Simulation summary

r2SCAN meta-GGA predicts that the (101) surface of V2AsSe in P21/m has an adsorption energy of intact CO (r²SCAN) of -1.98 eV.